Simulation summary

At the r2SCAN level, ErCo9Si2 (I41/amd) shows a N(EF) of 0.80 per eV per atom.

According to r2SCAN, orthorhombic TiCuZn₆ (Amm2, #38) has a N(EF) of 0.35 per eV per atom.

According to r2SCAN, orthorhombic ordered Hf₀.₅Zr₀.₅Ni₅ (Pmmm, #47) has a N(EF) of 0.80 per eV per atom.

According to r2SCAN, hexagonal Sc₄InC₂Sb (P6̄m2, #187) has a N(EF) of 0.30 per eV per atom.

At the r2SCAN+rVV10 level, orthorhombic Ba₂SnSbTe₅ (Cmc2₁, #36) shows a N(EF) of 0.24 per eV per atom.

At the r2SCAN level, orthorhombic TaCo₅ (Cmmm, #65) shows a N(EF) of 0.58 per eV per atom.

At the r2SCAN level, rhombohedral BaSrCa₂In₄ (R3̄m, #166) shows a N(EF) of 0.47 per eV per atom.

At the r2SCAN level, YTa2Ru2 (I4/mmm) shows a N(EF) of 0.62 per eV per atom.

At the r2SCAN level, Ir3Zn (C2/m) shows a N(EF) of 0.69 per eV per atom.

According to r2SCAN, rhombohedral V₃W₃Ge₂ (R32, #155) has a N(EF) of 0.38 per eV per atom.

According to r2SCAN, orthorhombic Sc₆RhAl₅ (Cmmm, #65) has a N(EF) of 0.35 per eV per atom.

At the r2SCAN level, rhombohedral Ca₄RhPd₂ (R3̄m, #166) shows a N(EF) of 0.31 per eV per atom.